First-principles data

Crystal; Theory; Remark; log10 k_fwd (s⁻¹) at 200 °C; log10 k_fwd (s⁻¹) at 300 °C; log10 k_fwd (s⁻¹) at 400 °C; log10(k_rev/s⁻¹) at 300 °C, per site at unit coverages; log10 of the reaction probability per incident gas molecule at 300 °C
C2H2(ads) → 2 CH(ads) on IrSi(011) (Si termination, cell axes b < a < c); harmonic transition-state theory on RPBE//rev-vdW-DF2; a much lower path may exist; -10.4; -6.3; -3.4; 6.4; -10.5